DFT results

With r2SCAN+rVV10, we obtain for a pair of identically oriented GaS monolayers undergoing interlayer slip from AbbA BccB to AbbA CaaC stacking (registry given bottom first, anions in caps) (remark: not checked against measurements) a 2D elastic tensor component C$_{12}$ of one layer of 22.9 N/m.